Relaxed structures from a DFT study of B on Ga's site at the Ga core of the 30° Shockley partial in GaSb (F-43m)

They can include metastable forms and reference structures, such as a clean host or a free molecule. Learned potentials proposed many of the starting structures, and made any amorphous part.

The defect in the perfect supercell (BGa287Sb288, charge -2), relaxed in r2SCAN:
576
Lattice="22.5373 -21.2484 0 22.5373 21.2484 0 0 0 17.3492" pbc="T T T"
Sb 22.538 -18.592 -0.001
Ga 25.043 -17.704 0
Ga 20.033 -14.168 0
Ga 27.552 -14.159 -0.001
Sb 12.521 -11.514 0
Sb 20.036 -11.512 -0.001
Ga 15.025 -10.626 0.001
Ga 22.54 -10.623 0
Sb 15.026 -7.97 0
Sb 22.545 -7.967 -0.001
Ga 10.013 -7.085 0.001
Ga 17.53 -7.082 0.001
Ga 25.052 -7.082 0
Sb 10.015 -4.428 0
Sb 17.529 -4.426 0
Sb 25.044 -4.426 0
Sb 32.557 -4.429 0.002
Sb 40.066 -4.427 0
Ga 5.006 -3.542 0.001
Ga 12.519 -3.541 0.001
Ga 20.032 -3.537 0.001
Ga 27.547 -3.541 0
Sb 5.008 -0.886 -0.001
Sb 12.52 -0.885 0
Sb 20.031 -0.881 0.001
Sb 27.546 -0.886 0.001
Sb 42.568 -0.888 -0.001
Ga -0.003 0.001 0
Ga 7.511 0.002 0.001
Ga 15.023 0.002 0.002
Ga 22.535 0.003 0.002
Ga 30.05 -0.002 0.001
Sb 7.513 2.658 -0.001
Sb 15.023 2.658 0.001
Sb 22.535 2.659 0.001
Sb 30.05 2.653 0
Ga 10.015 3.546 0
Ga 17.525 3.55 0.004
Ga 25.039 3.543 0.002
Ga 32.557 3.53 0
Ga 40.064 3.533 -0.001
Sb 10.018 6.202 0
Sb 17.525 6.206 0.002
Sb 25.039 6.198 0.001
Sb 32.556 6.188 0
Ga 12.52 7.085 0.001
Ga 20.029 7.088 0.002
Ga 27.544 7.082 0.002
Ga 35.058 7.078 0.001
Sb 12.522 9.74 0
Sb 20.027 9.743 0.001
Sb 27.543 9.738 0.001
Ga 22.531 10.626 0.002
Ga 30.048 10.621 0.001
Sb 22.528 13.281 0.002
Sb 30.046 13.277 0
Ga 25.033 14.166 0.004
Sb 25.039 16.821 0
Ga 20.032 17.708 0.001
Ga 28.839 -7.083 2.149
Ga 36.305 -7.078 2.092
Ga 33.82 -0.039 2.15
Sb 16.251 9.793 2.135
Sb 18.722 13.287 2.135
Ga 21.286 -17.706 2.169
Sb 21.289 -15.05 2.167
Sb 28.799 -15.05 2.168
Ga 16.277 -14.17 2.168
Ga 23.793 -14.163 2.168
Sb 16.279 -11.514 2.167
Sb 23.797 -11.507 2.166
Sb 31.305 -11.508 2.167
Ga 11.267 -10.627 2.17
Ga 18.782 -10.625 2.169
Ga 26.303 -10.62 2.166
Sb 11.267 -7.971 2.169
Sb 18.785 -7.969 2.168
Sb 26.324 -7.965 2.158
Sb 33.808 -7.967 2.171
Ga 13.771 -7.084 2.17
Ga 21.29 -7.08 2.169
Sb 6.259 -4.429 2.168
Sb 13.772 -4.428 2.168
Sb 21.286 -4.423 2.169
Sb 28.803 -4.428 2.166
Sb 36.31 -4.429 2.171
Ga 8.762 -3.541 2.17
Ga 16.276 -3.54 2.17
Ga 23.79 -3.539 2.17
Ga 31.303 -3.542 2.172
Ga 38.812 -3.543 2.169
Sb 1.249 -0.887 2.167
Sb 8.764 -0.885 2.168
Sb 16.276 -0.884 2.169
Sb 23.789 -0.883 2.17
Sb 31.305 -0.89 2.166
Sb 38.815 -0.889 2.167
Ga 3.753 0 2.169
Ga 11.267 0.003 2.169
Ga 18.778 0.006 2.172
Ga 26.293 0.001 2.171
Ga 41.317 -0.001 2.17
Sb 33.814 2.626 2.158
Sb 3.756 2.655 2.167
Sb 11.268 2.659 2.167
Sb 18.778 2.663 2.171
Sb 26.292 2.657 2.17
Sb 41.32 2.654 2.167
Ga 6.259 3.543 2.169
Ga 13.771 3.547 2.17
Ga 21.282 3.546 2.171
Ga 28.797 3.54 2.17
Ga 36.31 3.531 2.166
Sb 13.771 6.204 2.168
Sb 21.281 6.202 2.17
Sb 28.797 6.196 2.17
Sb 36.311 6.189 2.166
Ga 8.765 7.086 2.17
Ga 16.261 7.125 2.153
Ga 23.785 7.085 2.172
Ga 31.302 7.077 2.17
Sb 23.784 9.74 2.17
Sb 31.301 9.733 2.169
Ga 11.27 10.627 2.169
Ga 18.766 10.635 2.165
Ga 26.288 10.624 2.171
Sb 26.286 13.279 2.17
Ga 21.241 14.166 2.153
Ga 28.792 14.163 2.171
Sb 21.279 16.821 2.168
Ga 23.784 17.706 2.17
Sb 22.538 -18.592 4.337
Ga 25.041 -17.706 4.338
Sb 17.532 -15.052 4.336
Sb 25.043 -15.05 4.336
Ga 20.035 -14.165 4.337
Ga 27.546 -14.164 4.338
Sb 12.522 -11.515 4.336
Sb 20.038 -11.509 4.336
Sb 27.549 -11.509 4.336
Ga 15.026 -10.626 4.338
Ga 22.542 -10.622 4.336
Ga 30.053 -10.624 4.338
Sb 15.028 -7.97 4.337
Sb 22.551 -7.966 4.333
Sb 30.057 -7.969 4.338
Ga 10.011 -7.085 4.34
Ga 17.532 -7.082 4.339
Ga 25.059 -7.082 4.33
Ga 32.557 -7.081 4.342
Sb 10.015 -4.429 4.337
Sb 17.53 -4.426 4.337
Sb 25.045 -4.426 4.336
Sb 32.555 -4.427 4.34
Sb 40.063 -4.428 4.337
Ga 5.004 -3.543 4.338
Ga 12.519 -3.54 4.338
Ga 20.032 -3.536 4.34
Ga 27.548 -3.543 4.338
Ga 35.058 -3.545 4.342
Sb 5.006 -0.888 4.336
Sb 12.52 -0.884 4.337
Sb 20.031 -0.879 4.34
Sb 27.549 -0.887 4.336
Sb 35.062 -0.892 4.338
Sb 42.57 -0.886 4.337
Ga -0.002 0 4.338
Ga 7.51 0 4.338
Ga 15.023 0.004 4.339
Ga 22.536 0.004 4.34
Ga 30.053 -0.002 4.338
Ga 37.564 -0.003 4.338
Sb 7.512 2.655 4.337
Sb 15.023 2.661 4.337
Sb 22.535 2.66 4.34
Sb 30.052 2.653 4.337
Sb 37.564 2.653 4.337
Ga 10.015 3.543 4.338
Ga 25.039 3.544 4.341
Ga 32.56 3.524 4.33
Ga 40.067 3.541 4.338
Ga 17.52 3.564 4.334
Sb 10.016 6.198 4.337
Sb 17.515 6.225 4.326
Sb 25.038 6.199 4.34
Sb 32.558 6.183 4.333
Ga 12.518 7.087 4.339
Ga 20.024 7.093 4.337
Ga 27.543 7.083 4.34
Ga 35.059 7.077 4.337
Sb 12.52 9.742 4.338
Sb 20.02 9.748 4.333
Sb 27.541 9.738 4.339
Ga 15.02 10.638 4.333
Ga 22.525 10.629 4.337
Ga 30.047 10.619 4.34
Sb 15.011 13.29 4.299
Sb 22.507 13.283 4.326
Sb 30.044 13.276 4.34
Ga 17.515 14.165 4.333
Ga 25.018 14.165 4.334
Sb 25.036 16.82 4.337
Ga 20.028 17.708 4.339
Ga 21.285 -17.706 6.507
Sb 21.287 -15.051 6.505
Sb 28.798 -15.051 6.506
Ga 16.279 -14.166 6.507
Ga 23.79 -14.164 6.507
Sb 16.281 -11.51 6.505
Sb 23.793 -11.509 6.505
Sb 31.303 -11.51 6.506
Ga 18.785 -10.623 6.507
Ga 26.297 -10.623 6.507
Sb 11.268 -7.972 6.505
Sb 18.791 -7.968 6.505
Sb 26.3 -7.968 6.506
Sb 33.809 -7.969 6.508
Ga 13.773 -7.083 6.507
Ga 21.298 -7.081 6.507
Ga 28.802 -7.082 6.508
Ga 36.31 -7.083 6.509
Sb 6.257 -4.43 6.506
Sb 13.773 -4.427 6.505
Sb 21.288 -4.425 6.505
Sb 28.8 -4.427 6.507
Sb 36.312 -4.429 6.508
Ga 8.761 -3.543 6.507
Ga 16.276 -3.539 6.507
Ga 23.792 -3.541 6.508
Ga 31.302 -3.541 6.509
Ga 38.814 -3.541 6.508
Sb 1.25 -0.886 6.506
Sb 8.762 -0.887 6.505
Sb 16.276 -0.882 6.506
Sb 23.791 -0.885 6.506
Sb 31.304 -0.887 6.507
Sb 38.816 -0.886 6.506
Ga 3.754 0 6.507
Ga 11.266 0.001 6.507
Ga 18.775 0.017 6.508
Ga 26.296 -0.001 6.508
Ga 33.807 -0.004 6.509
Ga 41.318 0.001 6.507
Sb 3.756 2.655 6.505
Sb 11.267 2.657 6.506
Sb 18.772 2.677 6.507
Sb 26.295 2.655 6.506
Sb 33.809 2.65 6.506
Sb 41.319 2.656 6.506
Ga 6.259 3.542 6.507
Ga 13.769 3.546 6.507
Ga 28.799 3.54 6.508
Ga 36.312 3.538 6.507
Ga 21.279 3.55 6.508
Sb 13.77 6.202 6.507
Sb 21.276 6.206 6.507
Sb 28.798 6.195 6.506
Sb 36.313 6.194 6.506
Ga 8.763 7.083 6.507
Ga 16.27 7.098 6.508
Ga 23.781 7.088 6.508
Ga 31.306 7.07 6.507
Sb 23.778 9.744 6.507
Sb 31.304 9.728 6.505
Sb 16.268 9.753 6.507
Ga 11.268 10.624 6.508
Ga 18.773 10.63 6.508
Ga 26.284 10.625 6.508
Ga 33.806 10.62 6.507
Sb 18.764 13.284 6.507
Sb 26.271 13.28 6.506
Ga 21.269 14.166 6.508
Ga 28.782 14.162 6.508
Sb 21.28 16.821 6.506
Ga 23.784 17.707 6.507
Sb 22.537 -18.593 8.675
Ga 25.041 -17.706 8.676
Sb 17.532 -15.052 8.675
Sb 25.043 -15.051 8.674
Ga 20.035 -14.165 8.676
Ga 27.546 -14.164 8.676
Sb 12.523 -11.514 8.674
Sb 20.038 -11.509 8.675
Sb 27.549 -11.509 8.675
Ga 15.026 -10.626 8.676
Ga 22.542 -10.622 8.677
Ga 30.052 -10.624 8.677
Sb 15.028 -7.97 8.673
Sb 22.55 -7.966 8.678
Sb 30.056 -7.969 8.676
Ga 10.012 -7.085 8.674
Ga 17.533 -7.082 8.674
Ga 25.058 -7.082 8.685
Ga 32.557 -7.081 8.676
Sb 10.015 -4.429 8.674
Sb 17.53 -4.426 8.674
Sb 25.045 -4.427 8.676
Sb 32.555 -4.427 8.676
Sb 40.063 -4.427 8.677
Ga 5.003 -3.543 8.676
Ga 12.519 -3.54 8.675
Ga 20.033 -3.536 8.675
Ga 27.548 -3.543 8.679
Ga 35.058 -3.544 8.676
Sb 5.005 -0.887 8.675
Sb 12.52 -0.884 8.675
Sb 20.032 -0.879 8.672
Sb 27.549 -0.887 8.677
Sb 35.062 -0.891 8.677
Sb 42.569 -0.886 8.675
Ga -0.002 0 8.676
Ga 7.509 0 8.676
Ga 15.023 0.005 8.676
Ga 22.536 0.004 8.675
Ga 30.053 -0.001 8.679
Ga 37.563 -0.002 8.677
Sb 7.511 2.655 8.675
Sb 15.023 2.661 8.675
Sb 22.535 2.66 8.673
Sb 30.052 2.653 8.676
Sb 37.564 2.653 8.675
Ga 10.014 3.543 8.676
Ga 25.04 3.543 8.675
Ga 32.56 3.525 8.685
Ga 40.067 3.541 8.676
Ga 17.52 3.564 8.682
Sb 10.016 6.198 8.675
Sb 17.514 6.226 8.688
Sb 25.038 6.199 8.673
Sb 32.559 6.184 8.678
Ga 12.517 7.087 8.677
Ga 20.023 7.093 8.68
Ga 27.543 7.082 8.676
Ga 35.059 7.078 8.677
Sb 12.52 9.742 8.677
Sb 20.019 9.748 8.681
Sb 27.542 9.738 8.673
Ga 15.02 10.638 8.684
Ga 22.524 10.629 8.68
Ga 30.048 10.619 8.674
Sb 15.011 13.29 8.716
Sb 22.506 13.284 8.688
Sb 30.044 13.275 8.671
Ga 17.515 14.166 8.684
Ga 25.017 14.164 8.682
Sb 25.036 16.82 8.675
Ga 20.028 17.708 8.677
Ga 21.285 -17.706 10.845
Sb 21.288 -15.051 10.843
Sb 28.798 -15.05 10.844
Ga 16.277 -14.17 10.846
Ga 23.792 -14.163 10.846
Sb 16.279 -11.513 10.843
Sb 23.797 -11.507 10.844
Sb 31.304 -11.508 10.845
Ga 11.268 -10.627 10.844
Ga 18.783 -10.625 10.845
Ga 26.302 -10.62 10.848
Sb 11.268 -7.971 10.842
Sb 18.786 -7.969 10.843
Sb 33.808 -7.966 10.844
Ga 13.772 -7.084 10.843
Ga 21.29 -7.08 10.845
Sb 6.259 -4.429 10.842
Sb 13.773 -4.428 10.842
Sb 21.286 -4.424 10.843
Sb 28.802 -4.428 10.847
Sb 36.309 -4.429 10.844
Ga 8.762 -3.541 10.844
Ga 16.276 -3.54 10.844
Ga 23.79 -3.539 10.845
Ga 31.302 -3.542 10.845
Ga 38.812 -3.543 10.848
Sb 1.248 -0.887 10.844
Sb 8.764 -0.885 10.843
Sb 16.276 -0.884 10.842
Sb 23.789 -0.884 10.843
Sb 31.305 -0.889 10.847
Sb 38.814 -0.889 10.845
Ga 3.752 -0.001 10.845
Ga 11.267 0.004 10.845
Ga 18.779 0.006 10.843
Ga 26.293 0.001 10.845
Ga 41.316 -0.001 10.845
Sb 3.755 2.655 10.844
Sb 11.268 2.66 10.844
Sb 18.778 2.663 10.842
Sb 26.293 2.656 10.843
Sb 41.319 2.654 10.844
Ga 6.258 3.543 10.845
Ga 13.772 3.548 10.845
Ga 21.282 3.546 10.844
Ga 28.797 3.54 10.846
Ga 36.311 3.532 10.848
Sb 13.771 6.204 10.845
Sb 21.281 6.202 10.843
Sb 28.797 6.196 10.843
Sb 36.312 6.189 10.844
Ga 8.764 7.086 10.845
Ga 23.786 7.085 10.844
Ga 31.303 7.077 10.845
Sb 23.784 9.74 10.843
Sb 31.302 9.733 10.843
Ga 11.269 10.628 10.848
Ga 26.289 10.624 10.844
Sb 26.286 13.279 10.842
Ga 28.792 14.163 10.843
Sb 21.278 16.821 10.845
Ga 23.783 17.705 10.845
Sb 26.323 -7.966 10.853
Ga 28.837 -7.083 10.867
Ga 36.303 -7.078 10.925
Ga 33.82 -0.037 10.867
Sb 33.815 2.627 10.854
Ga 16.261 7.126 10.864
Sb 16.249 9.793 10.881
Ga 18.765 10.636 10.853
Sb 18.72 13.288 10.881
Ga 21.24 14.166 10.864
Ga 22.533 -21.247 13.015
Sb 22.537 -18.593 13.012
Ga 25.041 -17.704 13.014
Sb 17.53 -15.058 13.012
Sb 25.047 -15.048 13.013
Ga 20.033 -14.168 13.013
Ga 27.551 -14.159 13.015
Sb 12.521 -11.514 13.011
Sb 20.036 -11.511 13.012
Sb 27.558 -11.504 13.015
Ga 15.025 -10.626 13.013
Ga 22.54 -10.623 13.013
Ga 30.063 -10.615 13.019
Sb 15.026 -7.97 13.011
Sb 22.546 -7.967 13.012
Sb 30.113 -7.963 13.038
Ga 10.014 -7.085 13.012
Ga 17.53 -7.082 13.013
Ga 25.052 -7.082 13.014
Sb 10.015 -4.428 13.011
Sb 17.529 -4.426 13.011
Sb 25.044 -4.426 13.012
Sb 32.556 -4.428 13.012
Sb 40.065 -4.427 13.015
Ga 5.006 -3.542 13.013
Ga 12.519 -3.541 13.012
Ga 20.032 -3.537 13.013
Ga 27.547 -3.541 13.015
Sb 5.008 -0.886 13.011
Sb 12.52 -0.885 13.011
Sb 20.031 -0.881 13.011
Sb 27.546 -0.886 13.013
Sb 35.075 -0.947 13.038
Sb 42.567 -0.888 13.013
Ga 7.511 0.002 13.013
Ga 15.023 0.002 13.013
Ga 22.536 0.003 13.013
Ga 30.05 -0.002 13.015
Ga 37.559 -0.016 13.019
Sb 37.562 2.642 13.015
Sb 7.513 2.658 13.012
Sb 15.024 2.658 13.012
Sb 22.535 2.659 13.012
Sb 30.051 2.653 13.013
Ga 10.015 3.546 13.015
Ga 17.525 3.55 13.012
Ga 25.04 3.543 13.013
Ga 32.558 3.53 13.015
Ga 40.063 3.533 13.015
Sb 10.017 6.203 13.013
Sb 17.525 6.207 13.012
Sb 25.039 6.198 13.012
Sb 32.556 6.187 13.012
Ga 12.519 7.085 13.015
Ga 20.03 7.088 13.015
Ga 27.544 7.082 13.013
Ga 35.058 7.078 13.013
Sb 12.521 9.74 13.015
Sb 20.027 9.743 13.013
Sb 27.543 9.738 13.012
Ga 22.531 10.626 13.015
Ga 30.048 10.621 13.013
Sb 22.528 13.281 13.012
Sb 30.046 13.277 13.011
Ga 25.033 14.166 13.012
Sb 25.039 16.821 13.012
Ga 20.031 17.708 13.015
Ga 32.637 -7.077 13.054
Ga 35.081 -3.622 13.054
Ga 14.992 10.697 13.066
Ga 17.45 14.173 13.066
Sb 14.888 13.377 13.244
Ga 21.274 -17.719 15.182
Sb 21.283 -15.06 15.18
Sb 28.818 -15.03 15.18
Ga 16.277 -14.169 15.181
Ga 23.787 -14.168 15.182
Sb 16.279 -11.513 15.18
Sb 23.793 -11.511 15.18
Sb 31.349 -11.46 15.18
Ga 11.268 -10.627 15.181
Ga 18.782 -10.625 15.181
Ga 26.298 -10.623 15.182
Ga 33.865 -10.553 15.184
Sb 11.268 -7.971 15.18
Sb 18.785 -7.969 15.18
Sb 26.309 -7.968 15.18
Sb 34.078 -7.872 15.181
Ga 13.772 -7.084 15.181
Ga 21.29 -7.081 15.181
Ga 28.816 -7.084 15.182
B 36.308 -7.081 15.184
Sb 36.311 -4.715 15.181
Sb 6.259 -4.429 15.18
Sb 13.772 -4.427 15.18
Sb 21.286 -4.425 15.18
Sb 28.802 -4.428 15.181
Ga 38.767 -3.621 15.184
Ga 8.762 -3.542 15.181
Ga 16.276 -3.54 15.181
Ga 23.79 -3.54 15.182
Ga 31.305 -3.544 15.183
Sb 1.254 -0.882 15.18
Sb 8.764 -0.886 15.18
Sb 16.276 -0.884 15.18
Sb 23.789 -0.884 15.181
Sb 31.304 -0.89 15.181
Sb 38.784 -0.946 15.18
Ga 3.758 0.007 15.182
Ga 11.267 0.001 15.181
Ga 18.778 0.007 15.182
Ga 26.292 0.001 15.182
Ga 33.813 -0.018 15.183
Ga 41.291 -0.034 15.183
Sb 33.811 2.639 15.181
Sb 41.307 2.63 15.18
Sb 3.764 2.664 15.18
Sb 11.268 2.657 15.18
Sb 18.777 2.663 15.181
Sb 26.293 2.656 15.181
Ga 13.771 3.544 15.182
Ga 21.282 3.545 15.182
Ga 28.797 3.54 15.182
Ga 36.31 3.535 15.182
Ga 6.268 3.558 15.182
Sb 13.772 6.199 15.181
Sb 21.283 6.2 15.182
Sb 28.797 6.196 15.181
Sb 36.311 6.191 15.18
Ga 8.788 7.121 15.182
Ga 16.273 7.087 15.183
Ga 23.787 7.084 15.183
Ga 31.303 7.076 15.182
Sb 16.273 9.742 15.182
Sb 23.786 9.74 15.182
Sb 31.302 9.733 15.18
Ga 18.774 10.63 15.183
Ga 26.29 10.624 15.182
Sb 18.777 13.284 15.182
Sb 26.286 13.28 15.181
Ga 21.281 14.169 15.183
Ga 28.792 14.163 15.182
Sb 21.285 16.823 15.181
Ga 23.788 17.71 15.182
Sb 14.889 13.377 17.119
Sb 17.53 -15.059 17.347
Sb 25.048 -15.048 17.347
Sb 27.559 -11.503 17.346
Ga 30.064 -10.615 17.345
Sb 30.115 -7.962 17.324
Ga 32.639 -7.078 17.312
Ga 35.082 -3.623 17.312
Sb 35.075 -0.949 17.324
Ga 37.559 -0.017 17.345
Sb 37.562 2.641 17.346
Ga 14.993 10.697 17.302
Ga 17.45 14.172 17.302
